Simulation summary

the aqueous cleavage of the Ge-H bond of GeF3-H by HF2⁻, 3 further explicit waters, etchant at 1 mol/L, associative path
functional: DLPNO-CCSD(T)/CBS//B3LYP-D4 plus ωB97M-V/SMD solvation
remark: this method missed its lab check; ωB97M-V's barriers for Ge and SiGe are far above those from measured etch rates
Gibbs free energy barrier at 25 °C (largest rise from the reactants or any preceding minimum): 69.3 kJ mol⁻¹
lg(k/s⁻¹) per bond from Eyring theory at 25 °C and c(etchant) = 1 mol/L: 0.7